DFT results

[HSE06 hybrid DFT] Br2Cl4Cs2Pb (space group I4/mmm, #139) (remark: without LO-TO splitting): highest phonon wavenumber at q = 0 (without LO–TO splitting) = 251 cm^-1
[DFT-LDA] YScP2 (yttrium scandium phosphide) (space group P4/mmm, #123): polycrystalline shear modulus in the Voigt-Reuss-Hill approximation = 65.89 GPa, modulus of elasticity (Hill average) = 162.3 GPa, largest normal-mode wavenumber at the simulation cell's Brillouin-zone center = 346.9 cm^-1, ScP–YP mixing energy (Fm-3m endmembers as reference) = 53.97 meV atom⁻¹, Poisson's ratio from the Hill-averaged bulk and shear moduli = 0.232, longitudinal acoustic velocity (polycrystalline average) = 6.762 km s⁻¹
[DFT (PBEsol)] Mo (space group Im-3m): bulk resistivity at room temperature = 5.3 μΩ-cm [expt.: resistivity 5.3 μΩ cm (bcc, bulk)]
[r2SCAN meta-GGA] intermetallic TiTaZn4 (space group P4/mmm, #123), on the lattice of TiVZn4: bulk resistivity at room temperature = 10.2 μΩ-cm